DFT results

At the PBEsol on HSE06 geometries level, a complex of Fe at the Ga position and a N vacancy in hexagonal GaN (charge +1, spin 5/2, about Cs symmetry, nucleus: Ga with 4 N at 1.94 to 1.97 Å, 3.18 Å from the atom with the most spin, mean of 2 alike) (remark: the isotropic part lacks core polarization) shows a gallium-69 contact hyperfine constant of 11.5 MHz and a ⁶⁹Ga anisotropic hyperfine parameter b (A∥ = a + 2b) of 1.40 MHz.